Calculations on surface decomposition of SiHI* to SiI* + H* on the Si termination of Mo5Si3(110) with harmonic transition-state theory on rev-vdW-DF2 (remark: this method missed its lab check on barriers) yield a log₁₀ of the forward rate constant kf (s⁻¹) at 200 °C of 7.1, a log₁₀ of the forward rate constant kf (s⁻¹) at 300 °C of 8.1, a log₁₀ of the forward rate constant kf (s⁻¹) at 400 °C of 8.7 and a log10 kb (s⁻¹ per site, unit coverages) at 300 °C of 5.9.